r2SCAN shifted to the HSE06 gap run on Na3FeH7 (P42/mnm) finished: onset of direct absorption at 1 per μm = 4.66 eV, calculated onset above band gap = 0.78 eV, onset of direct absorption at 10 per μm = 6.46 eV, direct absorption at 589 nm = 0.00 per μm, efficiency of an ideal solar cell 0.5 μm thick by direct absorption = 0.0 %